Calculated properties

DFT-PBEsol gives Ba2GaSnAs in P21/m, #11 a volume per atom of 34.4 A^3/atom.
TASK predicts that Sc2TiNbGe2(001) in P-4m2, #115 (7.3 Å film) has a density of states within about 0.2 eV of the Fermi energy of 0.446 states/eV per atom.